{"formula": "O vacancy near the interface between monoclinic HfO2(001) and amorphous SiO2, HfO2 on top", "case": "0.5 Å into the monoclinic HfO2 from interface 2, total charge 0, reaction: the O vacancy + H2 → 2 H on its cations", "xc": "r2SCAN + transition-state theory with a kT/h prefactor", "remark": "one path at one site in one model; not checked against measurements", "log10 of the backward rate constant in s⁻¹, including ZPE correction, at 125 °C": -19.8, "log10 of the backward rate constant in s⁻¹, including ZPE correction, at 400 °C": -6.2}
{"formula": "a-In-Zn-O (cation ratio In:Zn = 1:5)", "case": "O atom (bonded to 4 Zn; 3.90 Å from the defect) at interstitial H (charge +1; as a hydroxyl; nearest metals Zn at 2.3 Å, Zn at 2.4 Å, Zn at 2.5 Å, Zn at 2.5 Å and Zn at 2.8 Å)", "xc": "HSE06 on r2SCAN geometries", "remark": "such values missed their lab check; a learned potential made the glass", "¹⁷O quadrupolar coupling constant C_Q [MHz]": -2.27}
{"formula": "VN", "sg": "P-6m2", "case": "Cr on V's site", "xc": "PBEsol on r2SCAN geometries", "remark": "not checked against measurements", "solution energy of Cr relative to bulk Cr and bulk V [eV]": 0.98}
{"formula": "α-AlF3(01-12) at its fivefold site", "case": "reaction Al* + PEt3(g) → Al(PEt3)* at a top Al atom (originally bonded to 5 F), 1.92 nm² cell", "xc": "rev-vdW-DF2//r2SCAN+rVV10", "remark": "not checked against measurements", "reaction energy of the ligand's uptake [eV]": -1.79}
{"formula": "amorphous mixed oxide of indium, gallium and zinc in the atomic proportions 2:1:3", "case": "O atom (bonded to 2 In and 1 Ga; 2.68 Å from the defect) at an O vacancy (charge +2; the missing O was bonded to 2 In and 2 Zn; nearest metals In at 2.3 Å, In at 2.6 Å, Zn at 2.7 Å, Zn at 3.0 Å and Zn at 3.1 Å)", "xc": "HSE06 on r2SCAN geometries", "remark": "such values missed their lab check; a learned potential made the glass", "¹⁷O quadrupolar coupling constant C_Q [MHz]": 3.51}
{"formula": "vapor-phase ligand metathesis of W(CH3)3Br2 with Al(CH3)3 giving W(CH3)4Br and Al(CH3)2Br", "xc": "ωB97M-V//ωB97X-D3(BJ)", "remark": "not checked against measurements; strong spin-orbit coupling is left out", "transition-state enthalpy at 298 K relative to the separated reactants, doublet path, step 1 of 2 [kJ/mol]": -13.3}
{"formula": "Zr-site co-substituted BaZrO3 perovskite (1 Zn + 2 Ta, 8-f.u. cell)", "case": "lowest-energy configuration in the search, zero-stress geometry, symmetry P4/mmm", "xc": "r2SCAN+rVV10", "remark": "not checked against measurements; its symmetry isn't settled", "normalised weight w_O at the valence band edge": 0.75, "normalised weight w_Zn at the valence band edge": 0.21, "Zr contribution to the conduction band minimum": 0.52, "Ta contribution to the conduction band minimum": 0.39, "O contribution to the conduction band minimum": 0.06}
{"formula": "H2O2 on hydroxylated β-Ga2O3(010) (5.8 terminal and 5.8 bridging OH per nm²)", "case": "molecular adsorbate, areal density 0.73 nm⁻²", "xc": "r2SCAN+rVV10", "closest bonding distance of adsorbate O to surface Ga [Å]": 2.25, "r_min(H···O), hydrogen bond O–H···O with adsorbate as H donor [Å]": 1.73, "largest-magnitude change in O-H bond length on adsorption (signed) [Å]": 0.032, "largest change in O–O bond distance upon adsorption [Å]": 0.008}
{"formula": "amorphous In-Ga-Zn oxide (In:Ga:Zn = 2:1:2)", "case": "11 non-hydroxyl O atoms (those within 4 Å of the defect) at interstitial H (charge -1; as a hydroxyl; nearest metals In at 2.6 Å, In at 2.6 Å, Zn at 2.8 Å, In at 2.9 Å and Zn at 3.1 Å)", "xc": "r2SCAN", "remark": "not checked against measurements; a learned potential made the glass; it may ionize in a larger cell; metals trap two of the electrons, and in HSE06 such forms are almost never as stable as charge +1; without the cell's charged background, about 0.2 eV higher per unit of positive charge", "mean initial-state chemical shift in O 1s binding energy with respect to the same sites in the defect-free host [eV]": -0.16}
{"formula": "bare germanium (001) surface with a 2×1 reconstruction", "case": "band of the Ge-H stretch of GeH bonded to three Ge (one mode per cell) at the reacting site after the step SiH3CH3(g) → SiH2CH3* + H* (at the two atoms of one dimer (bare Ge and bare Ge)), cell area 2.6 nm²", "xc": "r2SCAN+rVV10", "remark": "not checked against measurements; the product may have lower forms", "infrared intensity I⊥ (per cell, field perpendicular to the surface plane) [km/mol]": 22}
{"formula": "amorphous In-Ga oxide (In:Ga = 1:2)", "case": "In atom (with a share of the trapped electrons; neighbours O at 2.06, 2.13, 2.15 and 2.45 Å; nearest metal Ga at 2.82 Å; 1.82 Å from the defect) at an O vacancy (charge 0; the missing O was bonded to 2 In and 2 Ga; nearest metals Ga at 1.5 Å, In at 1.8 Å, In at 2.2 Å, Ga at 2.5 Å and Ga at 3.7 Å)", "xc": "LAK ΔSCF on r2SCAN geometries", "remark": "not checked against measurements; a learned potential made the glass", "ΔEB(In 3d) with respect to the pristine-film In average [eV]": -0.04}
{"formula": "clean (10-10) facet of GaN", "case": "etch step *NH2 + *NH → *N + NH3(g) (NH3 forming from NH2 and a neighbouring NH; once the site has reacted with 3 HBr), 0.99 nm² surface cell", "xc": "r2SCAN+rVV10", "remark": "not checked against measurements; the initial surface may have a lower form", "activation barrier [eV]": 3.24, "reverse barrier height measured from the adsorbed product state [eV]": 0.62}